When the (11$\bar{2}$0) facet of BeZrSi (space group P6$_3$/mmc) (7.4 Å slab) is calculated with PET-OMat-S (machine-learned potential), the surface energy σ is 2.16 J/m2.

When the (11$\bar{2}$0) facet of MoNbN$_2$ (space group P$\bar{6}$m2) (8.7 Å slab) is calculated with r2SCAN, the surface energy σ is 2.31 J/m2.

When the (100) facet of NiCoTiSi$_6$ (space group I4mm) (7.2 Å slab) is calculated with r2SCAN (remark: doubtful: it includes the strain energy of another functional's geometry), the surface energy σ is 1.54 J/m2.

We ran PBE+D3(BJ) on the (001) facet of rock-salt zinc(II) oxide (8.5 Å slab) (remark: doubtful: it includes the strain energy of another functional's geometry) and found that its surface energy σ is 0.93 J/m2.

We ran SevenNet-0+D3(BJ) (machine-learned potential) on the (11$\bar{2}$0) facet of MgSnN$_2$ (magnesium tin nitride) (space group P3m1) (6.9 Å slab) and found that its surface energy σ is 1.48 J/m2.

We ran PBE on the (100) facet of Sn$_2$SSe (space group Pmn2$_1$) (8.2 Å slab) and found that its surface energy σ is 0.30 J/m2.

When the (100) facet of lautite (CuAsS) (space group Pnma) (16.8 Å slab) is calculated with MACE-MPA-0 (machine-learned potential), the surface energy σ is 0.35 J/m2.

When the (100) facet of NiFeB$_2$ (space group Pmn2$_1$) (4.6 Å slab) is calculated with PET-MAD-S 1.6 (machine-learned potential), the surface energy σ is 3.01 J/m2.

When the (11$\bar{2}$0) facet of HfC (hafnium monocarbide) (space group P6$_3$mc) (7.6 Å slab) is calculated with LDA (remark: doubtful: it includes the strain energy of another functional's geometry), the surface energy σ is 0.50 J/m2. Experimentally, HfC (phase not stated) has a mean surface energy of 1.825 J/m² (1773 K, multiphase equilibrium).

We ran WC on the (10-10) surface of cinnabar-type CdTe (space group P3221) (13.3 Å film) (remark: doubtful: it includes the strain energy of another functional's geometry) and found that its surface energy σ is 0.44 J/m2.

When the (100) facet of MoFeSi$_2$ (space group P2$_1$) (13.9 Å slab) is calculated with PBEsol, the surface energy σ is 2.99 J/m2.

When the (010) facet of TiHfSi$_2$ (space group P2$_1$/m) (3.7 Å slab) is calculated with PET-OMat-S (machine-learned potential), the surface energy σ is 1.87 J/m2.

When the (11$\bar{2}$0) facet of AlGa$_2$P$_2$As (space group P3m1) (5.9 Å slab) is calculated with SevenNet-0 (machine-learned potential), the surface energy σ is 0.70 J/m2.

When the (100) facet of tetragonal strontium hafnium oxide (11.6 Å slab) is calculated with MACE-MPA-0 (machine-learned potential), the surface energy σ is 1.19 J/m2.

When the (110) facet of chalcopyrite AGS (space group I$\bar{4}$2d) (4.0 Å slab) is calculated with AM05 (remark: doubtful: it includes the strain energy of another functional's geometry), the surface energy σ is 0.33 J/m2.

When the (11$\bar{2}$0) facet of ZnMnTe$_2$ (space group R3m) (4.3 Å slab) is calculated with PBE (remark: not the ground state; doubtful: it includes the strain energy of another functional's geometry), the surface energy σ is 0.30 J/m2.

We ran MACE-MPA-0 (machine-learned potential) on the (100) facet of SnNiCu$_2$ (space group Pmn2$_1$) (4.3 Å slab) and found that its surface energy σ is 0.89 J/m2.

When the (110) facet of Al$_4$Li$_9$ (space group P$\bar{1}$) (13.0 Å slab) is calculated with PET-OMAD-S (machine-learned potential), the surface energy σ is 0.94 J/m2.

When the (010) facet of ZnCd$_3$S$_2$Se$_2$ (space group Cm) (10.4 Å slab) is calculated with Stillinger-Weber (force field), the surface energy σ is 0.87 J/m2.

We ran PBE on the (010) facet of Mg$_3$CdO$_4$ (space group Cm) (5.1 Å slab) and found that its surface energy σ is 1.12 J/m2.

We ran PBEsol on the (110) facet of CoGe (cobalt monogermanide) (space group Pm$\bar{3}$m) (8.2 Å slab) and found that its surface energy σ is 0.83 J/m2.

When the (100) surface of Ru3Co4 (space group C2/m) (12.4 Å film) is calculated with r2SCAN (remark: doubtful: it includes the strain energy of another functional's geometry), the surface energy σ is 2.91 J/m2.

We ran PBEsol on the (100) surface of CoFe (space group Cmmm) (7.0 Å film) and found that its surface energy σ is 2.91 J/m2.

We ran PBEsol on the (11$\bar{2}$0) facet of CdAg (space group P$\bar{6}$m2) (7.5 Å slab) and found that its surface energy σ is 0.92 J/m2.

When the (100) facet of Ru$_2$GeSi (space group P2$_1$) (9.5 Å slab) is calculated with PET-OMAD-S+D3(BJ) (machine-learned potential), the surface energy σ is 2.85 J/m2.

We ran PET-OMat-S (machine-learned potential) on the (10$\bar{1}$0) facet of CrTiS$_2$ (space group P$\bar{3}$m1) (11.7 Å slab) and found that its surface energy σ is 0.61 J/m2.

We ran PBEsol on the (010) surface of VGeSn (space group Fdd2) (4.5 Å film) and found that its surface energy σ is 1.13 J/m2.

When the (001) facet of alpha-cristobalite silicon dioxide (space group P4$_1$2$_1$2) (5.3 Å slab) is calculated with r2SCAN (remark: doubtful: it includes the strain energy of another functional's geometry), the surface energy σ is 2.14 J/m2. In the lab, SiO2 (phase not stated) shows a mean surface energy of 0.287 J/m².

We ran PBE on the (100) surface of LiP5 (space group Pna21) (5.3 Å film) and found that its surface energy σ is 0.60 J/m2.

We ran PBE on the (001) facet of AlPO$_4$ (aluminum orthophosphate) (space group P2$_1$) (9.0 Å slab) and found that its surface energy σ is 0.93 J/m2.

When the (10$\bar{1}$0) facet of wurtzite aluminium nitride (space group P6$_3$mc) (13.5 Å slab) is calculated with MEAM (force field), the surface energy σ is 1.61 J/m2.

We ran PBEsol on the (11$\bar{2}$0) facet of TiSiC$_2$ (space group R3m) (9.6 Å slab) (remark: doubtful: it includes the strain energy of another functional's geometry) and found that its surface energy σ is 2.07 J/m2.